We ran rVV10 on NbSeS (R3m) (periodic 1/1 multilayer) and found that its density of states within about 0.4 eV of the Fermi energy is 0.737 states/eV per atom, its VRH shear modulus G is 25.63 GPa, its polycrystalline Young's modulus (Hill) is 65.53 GPa, its c11 is 151.4 GPa, its c12 is 52.24 GPa and its c13 is 11.68 GPa.
We ran r2SCAN meta-GGA on LaCoInGaBi (Pmm2) (periodic 2/2 multilayer) and found that its density of states within about 0.4 eV of the Fermi energy is 0.640 states/eV per atom, its VRH shear modulus G is 26.79 GPa, its polycrystalline Young's modulus (Hill) is 71.16 GPa, its Hill-averaged Poisson ratio is 0.328, its v_L (polycrystal) is 3.591 km s⁻¹ and its S-wave velocity of the polycrystalline material is 1.816 km s⁻¹.
We ran r2SCAN+SOC on Sc4Au2TlCd (P4/mmm) (1 + 1 superlattice) and found that its density of states within about 0.4 eV of the Fermi energy is 0.790 states/eV per atom.
We ran AM05 on the Ta-Pt compound TaPt3 (P-6m2) and found that its density of states within about 0.4 eV of the Fermi energy is 0.696 states/eV per atom.
We ran WC on the Pt-Au-Al compound PtAuAl (Cmmm) (periodic 1/1 multilayer) and found that its density of states within about 0.4 eV of the Fermi energy is 0.329 states/eV per atom.
When the Hf-Cu-Ga compound HfCuGa (P63/mmc) is calculated with r2SCAN+SOC, the density of states within about 0.4 eV of the Fermi energy is 0.577 states/eV per atom.
We ran HSE06 hybrid DFT on the Mg-Ta-Pt-Au compound MgTaPtAu (P4/mmm) (periodic 2/2 multilayer) and found that its density of states within about 0.4 eV of the Fermi energy is 0.404 states/eV per atom.
When BeCu2SiSe4 (Amm2) is calculated with AM05, the density of states within about 0.4 eV of the Fermi energy is 0.197 states/eV per atom.
When Ta4W2TiAl (P4/mmm) (2 + 2 superlattice) is calculated with MS-B86bl, the density of states within about 0.4 eV of the Fermi energy is 0.927 states/eV per atom.
We ran r2SCAN meta-GGA on the copper nickel indium antimonide Cu2Ni2InSb (P-4m2) (periodic 2/2 multilayer) and found that its density of states within about 0.4 eV of the Fermi energy is 0.630 states/eV per atom.
We ran WC on FeCoPt6 (Fm-3m) (1 + 1 superlattice) and found that its density of states within about 0.4 eV of the Fermi energy is 1.189 states/eV per atom, its spin polarization near E_F is -41.55 % and its highest spin moment of any atom is 3.248 μ_B.
When the Ta-Pd compound TaPd5 (C2/m) is calculated with HSE06 hybrid DFT, the density of states within about 0.4 eV of the Fermi energy is 0.369 states/eV per atom.
We ran SCAN on the Ni-Pt-Al compound NiPtAl4 (Pmmn) (periodic 2/2 multilayer) and found that its density of states within about 0.4 eV of the Fermi energy is 0.395 states/eV per atom.
We ran BEEF-vdW on the tantalum niobium boride TaNbB4 (P6/mmm) (periodic 2/2 multilayer) and found that its density of states within about 0.4 eV of the Fermi energy is 0.357 states/eV per atom, its VRH shear modulus G is 202.3 GPa, its polycrystalline Young's modulus (Hill) is 494.5 GPa, its c11 is 597.0 GPa, its c12 is 128.6 GPa and its c13 is 199.6 GPa.
We ran r2SCAN+rVV10+SOC on the Zr-Tl compound ZrTl6 (Fm-3m) and found that its density of states within about 0.4 eV of the Fermi energy is 0.528 states/eV per atom.
When the Ni-Pt-Cu compound NiPtCu6 (I4mm) (periodic 1/1 multilayer) is calculated with BLYP, the density of states within about 0.4 eV of the Fermi energy is 0.388 states/eV per atom.
When Hf2ZrSnS7Te (Cm) (periodic 1/1 multilayer) is calculated with SCAN+rVV10, the density of states within about 0.4 eV of the Fermi energy is 0.105 states/eV per atom.
We ran PBEsol+SOC on the U-Co-Sn compound UCo4Sn (F-43m) and found that its density of states within about 0.4 eV of the Fermi energy is 1.443 states/eV per atom.
We ran MVS on the nickel bismuth antimonide Ni2BiSb (Amm2) and found that its density of states within about 0.4 eV of the Fermi energy is 0.545 states/eV per atom.
When CuPtAl3 (P2/m) (1 + 1 superlattice) is calculated with r2SCAN+SOC, the density of states within about 0.4 eV of the Fermi energy is 0.192 states/eV per atom.
When A15 Ta3Pt is calculated with DFT (PBEsol), the density of states within about 0.4 eV of the Fermi energy is 0.979 states/eV per atom.
We ran HISS on the Ca-Li-Ga compound CaLiGa3 (I-4m2) and found that its density of states within about 0.4 eV of the Fermi energy is 0.283 states/eV per atom.
When NbMoB4 (P6/mmm) (2 + 2 superlattice) is calculated with mTASK, the density of states within about 0.4 eV of the Fermi energy is 0.379 states/eV per atom.
When rock-salt cadmium telluride (Fm-3m) is calculated with r2SCAN meta-GGA, the density of states within about 0.4 eV of the Fermi energy is 0.414 states/eV per atom.